Calculated properties

We ran r²SCAN on orthorhombic intermetallic Rh2IrSn3 [Amm2] and found that its net magnetization is 0.00 μB/atom. We ran GGA-PBEsol on tetragonal ThBiPo [P4/nmm] and found that its electron-phonon-coupling-weighted log-average phonon energy is 8.9 meV and its λ⟨ω²⟩ is 28 meV². We ran HSE on rhombohedral Y2Br3Cl3 [R3] and found that its calculated bandgap is 5.39 eV. We ran r²SCAN on SrPd2Ag3 [Cmmm] and found that its ρ_calc is 8.52 g/cm³, its energy above the lowest-energy combination of other phases is -5 meV per atom and its DOS at E_F is 0.27 per eV per atom.